DFT results

Compound; Symmetry; Case; Functional; Remark; Result
TaV4Cr intermetallic; #216; Mo_{Ta} center, on 1 of 4 sublattice sites; DFT (PBE); -; density of states within about 0.4 eV of the Fermi energy 0.750 states/eV per atom
PtSTe; #156; Bi_{Te} center, on 1 of 9 sublattice sites; DFT-LDA; -; density of states within about 0.4 eV of the Fermi energy 0.268 states/eV per atom
Cu3AsSe4; #42; -; r2SCAN meta-GGA; -; density of states within about 0.4 eV of the Fermi energy 0.333 states/eV per atom
Ge3Si3C2; #160; As_{Si} center (next to 3 C and 1 Si), on 1 of 12 sublattice sites; PW91; -; density of states within about 0.4 eV of the Fermi energy 0.125 states/eV per atom
niobium titanium carbide Nb2TiC3; #164; -; rev-vdW-DF2; -; density of states within about 0.4 eV of the Fermi energy 0.339 states/eV per atom
Au5CuSn6 intermetallic; #12; Ga_{Au} center (site 1 of 3), on 1 of 15 sublattice sites; PBE+D3; -; density of states within about 0.4 eV of the Fermi energy 0.369 states/eV per atom
Si4Ge3Sn; #156; v_{Si} (q = 0) center (site 4 of 4), 32 atoms/cell; DFT-LDA; -; density of states within about 0.4 eV of the Fermi energy 0.186 states/eV per atom
TiNbAl6; P4/mmm; Sn substituting for Al (next to 8 Al and 4 Nb), 1 in 24; vdW-DF-C09; -; density of states within about 0.4 eV of the Fermi energy 0.301 states/eV per atom
molybdenum boride Mo3B; #63; C_{B} center, on 1 of 6 sublattice sites; DFT (PBE); -; density of states within about 0.4 eV of the Fermi energy 0.661 states/eV per atom
Ba2FeTaO6; P4/mmm; -; r2SCAN meta-GGA; not the ground state; "density of states within about 0.4 eV of the Fermi energy 0.136 states/eV per atom; spin polarization near the Fermi level -65.69 %; largest atomic spin magnetic moment 4.004 μ_B"
AlCdZr2Ni4In2; #38; -; DFT-LDA; doubtful: the average over energy may be far from the value at the Fermi level itself, and can even change the other way; density of states within about 0.4 eV of the Fermi energy 0.572 states/eV per atom
η-carbide-type Zr4Pd2O; -; v_{O} (q = 0) center, 28 atoms/cell; DFT (PBEsol); -; density of states within about 0.4 eV of the Fermi energy 1.044 states/eV per atom
CdSnTe3; R3m; -; r2SCAN meta-GGA; -; density of states within about 0.4 eV of the Fermi energy 0.519 states/eV per atom
In4GaSb4P; #44; -; DFT (PBEsol); -; "density of states within about 0.4 eV of the Fermi energy 0.074 states/eV per atom; mixing enthalpy with respect to Imm2 In4GaP5 and Imm2 In4GaSb5 35.77 meV atom⁻¹"
ZrCuSiAs; P4/nmm; -; AM05; -; density of states within about 0.4 eV of the Fermi energy 0.213 states/eV per atom
SrAg2; Imma; neutral Ag vacancy, 24-atom cell; DFT (PBEsol); doubtful: the average over energy may be far from the value at the Fermi level itself, and can even change the other way; density of states within about 0.4 eV of the Fermi energy 0.396 states/eV per atom